DFT results

## SnHfBr6 [C2/m]
rev-vdW-DF2 results
bulk modulus: 18 GPa

## CoAu3 [Pm-3m]
HSE06 hybrid DFT results
remark: not the ground state
bulk modulus: 144 GPa

## Sc7Ge2Te2 [Imm2]
PET-MAD-S 1.6 (machine-learned potential) results
bulk modulus: 72 GPa

## Ag2ScAlO4 [R-3m]
SevenNet-l3i5 (machine-learned potential) results
bulk modulus: 136 GPa

## RhRu6 [R-3m]
DFT (PBEsol) results
bulk modulus: 336 GPa

## Au2CuGe4 [R-3m]
PET-OMat-S (machine-learned potential) results
bulk modulus: 89 GPa

## MnCo3Pt2Ni2 [P-4m2]
DFT-LDA results
bulk modulus: 219 GPa

## FePt5Zn4 [P4/mmm]
MACE-MPA-0 (machine-learned potential) results
bulk modulus: 182 GPa

## ordered Al0.8Ga0.2P [I-4], keeping the Al4GaAs5 lattice
DFT (PBEsol) results
bulk modulus: 51 GPa

## Ta3AgAu [Cm]
EAM (force field) results
remark: doubtful: it relaxed to a cell whose proportions differ from the given one's by over 8%
bulk modulus: 148 GPa

## Pt5Cu7 [Cmmm]
DFT (PBEsol) results
bulk modulus: 214 GPa

## Mg4CdHgBe2Se8 [Pm]
PET-MAD-S 1.6 (machine-learned potential) results
bulk modulus: 50 GPa